DFT results

When Lu6IrO12 (R-3) is calculated with DFT-PBEsol (remark: doubtful), the CBM effective mass is 1.41 mₑ.

We ran HISS on Ca2CdSbBi (#36) and found that its CBM effective mass is 0.28 mₑ.